| compound | space group | method | result |
|---|---|---|---|
| Ge1 Ni9 Ta2 | P4/mmm | DFT-r2SCAN | Ta 5d PDOS at EF (states/eV/Ta atom) 0.89; Ni 3d PDOS at EF (states/eV/Ni atom) 0.53; Ge 4s PDOS at EF (states/eV/Ge atom) 0.017; Ge 4p PDOS at EF (states/eV/Ge atom) 0.80 |
| Hf1 Li1 Np1 S4 | Imma | DFT-r2SCAN | Np 6d PDOS at EF (states/eV/Np atom) 0.013; Np 5f PDOS at EF (states/eV/Np atom) 0.18; Hf 5d PDOS at EF (states/eV/Hf atom) 0.032; S 3p PDOS at EF (states/eV/S atom) 0.009 |
| Mg1 Pd1 Pt1 Zn1 | F-43m | DFT-r2SCAN | Pd 4d PDOS at EF (states/eV/Pd atom) 0.27; Pt 5d PDOS at EF (states/eV/Pt atom) 0.24; Zn 3d PDOS at EF (states/eV/Zn atom) 0.007 |
| Ba2 Ir3 Sn4 Zn1 | P-4m2 | DFT-r2SCAN | Ba 5d PDOS at EF (states/eV/Ba atom) 0.65; Ir 5d PDOS at EF (states/eV/Ir atom) 0.82; Zn 3d PDOS at EF (states/eV/Zn atom) 0.014; Sn 5s PDOS at EF (states/eV/Sn atom) 0.055; Sn 5p PDOS at EF (states/eV/Sn atom) 0.58 |
| Ge1 O4 Rh1 | Cmmm | DFT-r2SCAN | Rh 4d PDOS at EF (states/eV/Rh atom) 0.37; Ge 4s PDOS at EF (states/eV/Ge atom) 0.002; Ge 4p PDOS at EF (states/eV/Ge atom) 0.006; O 2p PDOS at EF (states/eV/O atom) 0.095 |
| In2 Nb1 Ti3 | P-3m1 | DFT-r2SCAN | Ti 3d PDOS at EF (states/eV/Ti atom) 1.06; Nb 4d PDOS at EF (states/eV/Nb atom) 0.55; In 5s PDOS at EF (states/eV/In atom) 0.006; In 5p PDOS at EF (states/eV/In atom) 0.12 |
| As4 Eu3 Ga2 | C2/c | r2SCAN+rVV10 | Eu 5d PDOS at EF (states/eV/Eu atom) 0.078; Eu 4f PDOS at EF (states/eV/Eu atom) 0.067; Ga 4s PDOS at EF (states/eV/Ga atom) 0.024; Ga 4p PDOS at EF (states/eV/Ga atom) 0.012; As 4s PDOS at EF (states/eV/As atom) 0.002; As 4p PDOS at EF (states/eV/As atom) 0.020 |
| Au1 La1 Si3 Sr1 | Fmmm | DFT-r2SCAN | Sr 4d PDOS at EF (states/eV/Sr atom) 0.42; La 5d PDOS at EF (states/eV/La atom) 1.19; La 4f PDOS at EF (states/eV/La atom) 0.070; Au 5d PDOS at EF (states/eV/Au atom) 0.099; Si 3p PDOS at EF (states/eV/Si atom) 0.18 |
| In1 Sr1 Zn1 | Pnma | DFT-r2SCAN | Sr 4d PDOS at EF (states/eV/Sr atom) 0.63; Zn 3d PDOS at EF (states/eV/Zn atom) 0.011; In 5s PDOS at EF (states/eV/In atom) 0.030; In 5p PDOS at EF (states/eV/In atom) 0.83 |
| Ag4 S5 Sb1 | I4/m | DFT-r2SCAN | Ag 4d PDOS at EF (states/eV/Ag atom) 0.23; Sb 5s PDOS at EF (states/eV/Sb atom) 0.28; Sb 5p PDOS at EF (states/eV/Sb atom) 0.11; S 3p PDOS at EF (states/eV/S atom) 0.60 |
| P1 Ta1 V1 | Pnma | DFT-r2SCAN | Ta 5d PDOS at EF (states/eV/Ta atom) 0.56; V 3d PDOS at EF (states/eV/V atom) 0.97; P 3p PDOS at EF (states/eV/P atom) 0.072 |
| Yb2Ni21B6 | Fm-3m | DFT-r2SCAN | Yb 5d PDOS at EF (states/eV/Yb atom) 0.20; Yb 4f PDOS at EF (states/eV/Yb atom) 4.12; Ni 3d PDOS at EF (states/eV/Ni atom) 0.64; B 2p PDOS at EF (states/eV/B atom) 0.17 |
| Au7 Sr2 Zn1 | P-4m2 | DFT-r2SCAN | Sr 4d PDOS at EF (states/eV/Sr atom) 0.55; Au 5d PDOS at EF (states/eV/Au atom) 0.12; Zn 3d PDOS at EF (states/eV/Zn atom) 0.008 |
| Ce6Mg23Sn | Fm-3m | DFT-r2SCAN | Ce 5d PDOS at EF (states/eV/Ce atom) 1.47; Ce 4f PDOS at EF (states/eV/Ce atom) 0.38; Sn 5s PDOS at EF (states/eV/Sn atom) 0.011; Sn 5p PDOS at EF (states/eV/Sn atom) 0.18 |
| dicobalt silicide | Pbcm | DFT-r2SCAN | Co 3d PDOS at EF (states/eV/Co atom) 0.52; Si 3p PDOS at EF (states/eV/Si atom) 0.13 |
| Fe1 Pt1 Sb4 | P2/m | DFT-r2SCAN | Fe 3d PDOS at EF (states/eV/Fe atom) 0.43; Pt 5d PDOS at EF (states/eV/Pt atom) 0.070; Sb 5s PDOS at EF (states/eV/Sb atom) 0.010; Sb 5p PDOS at EF (states/eV/Sb atom) 0.19 |